First-principles data

Q: What does r2SCAN+rVV10 give for C7H13Cl3HgN2 [Cc]?
A: The C 2p orbital occupancy per atom is 3.0, the centre of gravity of the occupied C 2p states with respect to the top of the valence band is -4.59 eV, the Cl 3p orbital occupancy per atom is 5.6 and the centre of gravity of the occupied Cl 3p states with respect to the top of the valence band is -1.21 eV.

Q: What does r2SCAN+rVV10 give for La3PSe6 [Cmc2_1, #36]?
A: The principal EFG component Vzz at the P site is -6.87 ×10²¹ V/m² and the η of the EFG at P is 0.16.